DFT results

We ran rev-vdW-DF2//r²SCAN+rVV10 on N2O adsorbed on F-terminated Si(100)-(2×1) with one F per dimer atom (coverage 0.85 per nm², reacted: split into N2 (unbound) and O (on Si), 1 N-O bond opened) (remark: not checked against measurements; other products may be lower) and found that its reactive adsorption energy from the gas (negative if exothermic) is -4.89 eV. We ran transition-state theory on optB88-vdW//r²SCAN+rVV10 on the reaction Hf(NMe2)4 → C8H23HfN4* + H* (by C-H scission; Hf(NMe2)4 = tetrakis(dimethylamido)hafnium) at a full inhibitor layer of pivalic acid (bound by tBuCOOH → C5H9O2* + ½ H2; 3.8 per nm²), less one molecule per cell, on bare ruthenium(0001) (1.57 nm² surface unit cell, gas-phase pressure of 10 Pa) (remark: not checked against measurements; assumes that the H is carried off; the inhibitors move aside, over an unknown barrier; with estimated vibrations) and found that its log10 of the net rate per site in s⁻¹, ignoring competing reactions (150 °C) is -0.3, its log10 of the net rate per site in s⁻¹, ignoring competing reactions (250 °C) is -1.5 and its log10 of the net rate per site in s⁻¹, ignoring competing reactions (350 °C) is -2.3.